First-principles data

| crystal | case | theory | remark | isotropic ⁶⁹Ga hyperfine coupling [MHz] | principal ⁶⁹Ga hyperfine value (smallest in size) [MHz] | principal ⁶⁹Ga hyperfine value (middle in size) [MHz] | principal ⁶⁹Ga hyperfine value (largest in size) [MHz] |
|---|---|---|---|---|---|---|---|
| Ga2O3 (amorphous) | Ga atom (neighbours O at 1.85, 1.87 and 1.87 Å; nearest metal Ga at 2.66 Å; 1.19 Å from the defect) with the most spin in its sphere at an O vacancy with one H 3.0 Å away (charge 0; as H on metal; the missing O was bonded to 3 Ga; the metals nearest to the vacant site are Ga at 1.2 Å, Ga at 1.8 Å, Ga at 2.5 Å, Ga at 3.1 Å and Ga at 3.2 Å) | LAK on r2SCAN geometries | not checked against measurements; a learned potential made the glass; the isotropic part lacks core polarization; this form is never the stable one in HSE06 | 2398 | 2310 | 2312 | 2571 |
| amorphous In-Ga-Zn oxide (In:Ga:Zn = 1:1:2) | Ga atom (neighbours O at 1.84, 1.84, 1.88 and 1.90 Å; nearest metal In at 3.08 Å; 6.63 Å from the defect) at an O vacancy holding one H (charge 0; as H on metal; the missing O was bonded to 2 Ga and 1 Zn; nearest metals Ga at 1.5 Å, Zn at 2.0 Å, In at 3.0 Å, Zn at 3.2 Å and Zn at 3.3 Å) | HSE06 on r2SCAN geometries | not checked against measurements; a learned potential made the glass; this method's Ga and In couplings were 30 to 70% too small in two measured radicals; the isotropic part lacks core polarization; this form is never the stable one in HSE06 | 143 | 138 | 138 | 152 |
| amorphous In-Ga-Zn-O (In:Ga:Zn = 2:1:2) | Ga atom (neighbours O at 1.83, 1.86 and 1.96 Å; nearest metal Ga at 2.72 Å; 2.26 Å from the defect) with the most spin in its sphere at an O vacancy holding one H (charge 0; as H on metal; the missing O was bonded to 2 Ga and 1 Zn; nearest metals Ga at 1.7 Å, Zn at 1.9 Å, Ga at 2.3 Å, Zn at 3.0 Å and In at 3.4 Å) | r²SCAN | not checked against measurements; a learned potential made the glass; it may ionize in a larger cell; this method's Ga and In couplings were 30 to 70% too small in two measured radicals; the isotropic part lacks core polarization; this form is never the stable one in HSE06 | 2911 | 2841 | 2842 | 3048 |
| amorphous Ga-Zn-O with Ga:Zn = 2:1 | Ga atom (neighbours O at 1.83, 1.85 and 1.85 Å; nearest metal Ga at 2.81 Å; 3.41 Å from the defect) with the most spin in its sphere at an O vacancy holding one H (charge 0; as H on metal; the missing O was bonded to 2 Ga and 1 Zn; nearest metals Ga at 1.6 Å, Zn at 1.8 Å, Ga at 3.0 Å, Zn at 3.3 Å and Ga at 3.4 Å) | r²SCAN | not checked against measurements; a learned potential made the glass; this method's Ga and In couplings were 30 to 70% too small in two measured radicals; the isotropic part lacks core polarization; this form is never the stable one in HSE06 | 1408 | 1344 | 1348 | 1532 |